formula	symmetry	case	functional	remark	result	measured
ordered Ta0.5Nb0.5O2	Cmmm	at 3 GPa	GGA-PBEsol	-	electronic DOS in a window of about ±0.2 eV centered on the Fermi energy 0.456 states/eV per atom	-
YInSi2O7	C2	-2% uniaxial strain along [001]	GGA-PBE	-	unit-cell parameter a 6.854 Å; b-axis lattice constant 8.956 Å; lattice parameter c 4.668 Å; crystal density 4.402 g cm⁻³; mean nearest-neighbor separation 1.744 Å; minimum first-shell distance around In 2.184 Å	-
CdGe2I6	P-3m1	-	HSE06@PBE	-	calculated VBM–CBM gap 2.5 eV	-
ordered LiTa0.5Nb0.5O3	R-3	-2.4% biaxial strain in the (0001) plane	PET-OMAD-S (machine-learned potential)	-	mean atomic volume 10 Å^3/atom	-
AlCl3	P321	-	GGA-PBE	-	wavenumber of the lowest-lying optical phonon at the Brillouin zone centre (negative if imaginary) 41.55 cm⁻¹; average high-frequency dielectric constant 3.676	-
BaCo2As2	I4/mmm	+1.5% biaxial strain in the (001) plane	GGA-PBEsol	-	mean atomic volume 19 Å^3/atom	-
CrMnSe2	P-3m1	-	r²SCAN	not the ground state	electronic DOS in a window of about ±0.2 eV centered on the Fermi energy 0.572 states/eV per atom; spin polarisation of the electronic states near the Fermi level 29.24 %; largest on-site spin moment 4.128 Bohr magnetons	-
CsTaTe3	P6_3/mmc	-	r²SCAN	-	formation energy from the elements -0.8 eV atom⁻¹	-
HfWN	P31m	+2.4% biaxial strain in the (11-20) plane, other dimensions held	SevenNet-0 (machine-learned potential)	-	strain energy 25.50 meV/atom; mean in-plane stress σ∥ (positive = tensile) 11.41 GPa	-
LiCo2GaO4	C2/m	at 4 GPa	GGA-PBE	doubtful	electronic DOS in a window of about ±0.2 eV centered on the Fermi energy 0.097 states/eV per atom	-
hexagonal Ag2O	P-3m1	-	r²SCAN	-	electronic DOS in a window of about ±0.2 eV centered on the Fermi energy 0.589 states/eV per atom; average Fermi velocity 3.757 10⁵ m/s	-
ordered TiTa0.5Nb0.5B4	Pmmm	+1.5% biaxial strain in the (100) plane	GGA-PBEsol	-	electronic DOS in a window of about ±0.4 eV centered on the Fermi energy 0.259 states/eV per atom; strain energy 7.723 meV/atom; mean in-plane stress σ∥ (positive = tensile) 9.400 GPa	-
Zn2PBr	-	two-dimensional crystal, +1.5% uniaxial strain along a shortest lattice vector	r²SCAN+D3(BJ)	-	strain energy 1.324 meV/atom; uniaxial stress (tension positive) 0.842 N/m	-
CeNiSn	Pnma	started as Pna21	DFT-LDA	doubtful: it includes the strain energy of another functional's geometry	energy per atom referenced to the P63/mmc structure -71.03 meV/atom	-
LiSbO2	R-3m	-	PBE+D3(BJ)	-	stiffness matrix element C13 43.45 GPa; stiffness matrix element C33 109.2 GPa; stiffness matrix element C44 30.55 GPa	-
Zr2HfO6	I4/mmm	at 1.5 GPa	BLYP	-	calculated smallest direct gap 3.539 eV	-
ordered Hg0.5Zn0.5Te	P-4m2	+1.5% biaxial strain in the (110) plane	PET-OMat-S (machine-learned potential)	-	mean atomic volume 33 Å^3/atom	-
RhCu2Al	P2/m	on the lattice of NiCu2Al	WC	-	electronic DOS in a window of about ±0.2 eV centered on the Fermi energy 0.403 states/eV per atom; average Fermi velocity 5.440 10⁵ m/s	-
Zn4S3Te	P3m1	-	r²SCAN	-	mean atomic volume 22 Å^3/atom	-
Cu2O	Pn-3m	at 9 GPa	GW (G₀W₀@PBEsol)	-	calculated smallest direct gap 1.031 eV	Cu2O (cuprite, Pn-3m) at ambient pressure: band gap = 2.2 eV
TaRePb2Si2	C2/m	-	SevenNet-l3i5 (machine-learned potential)	-	arithmetic mean of the Voigt and Reuss shear moduli 40.75 GPa; polycrystalline Young's modulus (Hill) 110.6 GPa; Poisson's ratio (Voigt–Reuss–Hill average) 0.357; vL (polycrystal) 3.795 km s⁻¹; transverse elastic wave velocity in the polycrystal 1.790 km s⁻¹; Debye temperature derived from elastic moduli 227.9 K	-
LaAgV2O6	P4/mmm	-	GGA-PBE	-	unit-cell parameter a 3.845 Å; lattice parameter c 7.714 Å; crystal density 6.474 g cm⁻³; mean nearest-neighbor separation 2.063 Å; minimum first-shell distance around V 1.840 Å; maximum first-shell bond length around vanadium 2.017 Å	-
ordered AgGa0.5In0.5Te2	I-4	-	BLYP	doubtful: it includes the strain energy of another functional's geometry	formation energy from the elements -0.2 eV atom⁻¹	-
FeCo2Pt2	I4/mmm	on the lattice of FeCo2Ni2	TPSS	-	electronic DOS in a window of about ±0.2 eV centered on the Fermi energy 1.197 states/eV per atom; spin polarisation of the electronic states near the Fermi level -23.38 %; largest on-site spin moment 2.323 Bohr magnetons	-